First-principles data

With r²SCAN, we obtain for a Ga atom (bonded to 4 O; 3.32 Å from the defect) at an O vacancy (charge 0; the missing O was bonded to 1 In, 1 Ga and 2 Zn; nearest metals Zn at 1.5 Å, Ga at 2.0 Å, Zn at 2.3 Å, In at 2.9 Å and Ga at 3.3 Å) in amorphous InGaZnO4 (remark: not checked against measurements; a learned potential made the glass; with the core hole its sign may differ) an initial-state Ga 1s core-level binding energy shift relative to the Ga average in the defect-free film of -0.04 eV and an initial-state Ga 1s core-level binding energy shift relative to the same atom in the defect-free structure of -0.04 eV.